{"compound": "bare (110) surface of NiAl", "system": "ordered monolayer of the carboxylic acid C12H22O2 (R-COOH → RCOO* + ½ H2, R = undec-10-enyl), 3.46 molecules per nm², 2 per cell", "method": "rev-vdW-DF2", "remark": "not checked against measurements", "monolayer formation energy per molecule from the uncoated substrate and the vapor (negative values favorable) [eV]": -2.28, "area-normalized reaction energy with respect to the uncoated substrate and the vapor (negative values favorable) [eV/nm²]": -7.9, "work function Φ of the uncoated substrate [eV]": 4.89}
{"compound": "(110) face of Si with one Si–H bond per top-layer atom", "system": "ordered monolayer of the alkyne C10H18 (Si-H* + R-C≡CH → Si-CH=CHR*, R = octyl), 3.19 molecules per nm², 2 per cell", "method": "r2SCAN+rVV10 on rev-vdW-DF2 geometries", "remark": "not checked against measurements", "monolayer formation energy per molecule from the uncoated substrate and the vapor (negative values favorable) [eV]": -2.70}
{"compound": "bare RuAl(110)", "system": "ordered monolayer of the thiol C4H10S (R-SH → RS* + ½ H2, R = butyl), 5.32 molecules per nm², 2 per cell", "method": "rev-vdW-DF2", "remark": "not checked against measurements; r2SCAN+rVV10's magnetism here may be an artefact", "monolayer formation energy per molecule from the uncoated substrate and the vapor (negative values favorable) [eV]": -2.26, "area-normalized reaction energy with respect to the uncoated substrate and the vapor (negative values favorable) [eV/nm²]": -12.0, "work function Φ of the uncoated substrate [eV]": 4.94}
{"compound": "bare (100) surface of MgO", "system": "ordered monolayer of the alcohol C8H18O (R-OH → RO* + H*, R = octyl, H* on a surface anion), 3.79 molecules per nm², 1 per cell", "method": "optB88-vdW on rev-vdW-DF2 geometries", "remark": "not checked against measurements; protons moved, so the layer isn't quite the equation's product", "monolayer formation energy per molecule from the uncoated substrate and the vapor (negative values favorable) [eV]": -1.59}
{"compound": "bare Al(111) surface", "system": "ordered monolayer of the phosphonic acid C12H27O3P (R-PO(OH)2 → RPO3H* + ½ H2, R = dodecyl), 3.63 molecules per nm², 1 per cell", "method": "BEEF-vdW on rev-vdW-DF2 geometries", "remark": "not checked against measurements; a thicker slab binds a little more weakly", "monolayer formation energy per molecule from the uncoated substrate and the vapor (negative values favorable) [eV]": -2.98}
{"compound": "bare Ag(111) surface", "system": "ordered monolayer of the phosphonic acid C8H19O3P (R-PO(OH)2 → RPO3* + H2, R = octyl), 4.63 molecules per nm², 1 per cell", "method": "BEEF-vdW on rev-vdW-DF2 geometries", "remark": "not checked against measurements", "monolayer formation energy per molecule from the uncoated substrate and the vapor (negative values favorable) [eV]": 0.36, "work function Φ of the uncoated substrate [eV]": 4.65}
{"compound": "bare Nb(110) surface", "system": "ordered monolayer of the amine C8H19N (R-NH2 → RNH2*, R = octyl), 3.72 molecules per nm², 2 per cell", "method": "optB88-vdW on rev-vdW-DF2 geometries", "remark": "not checked against measurements", "monolayer formation energy per molecule from the uncoated substrate and the vapor (negative values favorable) [eV]": -1.83}
{"compound": "Ge(100)-(2×1), with one H on each dimer atom", "system": "ordered monolayer of the alkene C14H25F3 (Ge-H* + R-CH=CH2 → Ge-CH2CH2R*, R = 12,12,12-trifluorododecyl), 3.13 molecules per nm², 2 per cell", "method": "optB88-vdW on rev-vdW-DF2 geometries", "remark": "not checked against measurements", "monolayer formation energy per molecule from the uncoated substrate and the vapor (negative values favorable) [eV]": -2.67}